We ran r2SCAN+rVV10 on one CO2 molecule on suspended monolayer hexagonal BN with a 13-atom hole of the three rings around one B whose 9 rim atoms are each passivated by one H (at the transition state for passing through) and found that its largest harmonic wavenumber from the guest-only partial Hessian (sheet frozen) is 2412 cm^-1, its ω_harm of the guest (2nd highest mode, fixed sheet) is 1356 cm^-1, its ω_harm of the guest (3rd highest mode, frozen sheet) is 643 cm^-1 and its 4th highest harmonic frequency from the guest-only partial Hessian is 641 cm^-1.